The initial uptake of TiCl4 with no inhibitor on bare TiN(100) vs. amorphous TiO2 (4.1 OH nm⁻²) (precursor at 10 Pa) was studied in transition-state theory on rev-vdW-DF2//r2SCAN+rVV10 (no better than guessing on published processes) (remark: this method missed its lab check on sticking probabilities; first steps on ideal surfaces, not a film's selectivity; one patch of a glass that a learned potential made; this approach missed its lab check on selectivity; uptake on TiN(100) may be too high; uptake on TiO2 may be too high), where its log₁₀(r(TiN(100))/r(TiO2)), T = 150 °C equals 0.0, its log₁₀(r(TiN(100))/r(TiO2)), T = 250 °C equals 0.0 and its log₁₀(r(TiN(100))/r(TiO2)), T = 350 °C equals 0.0.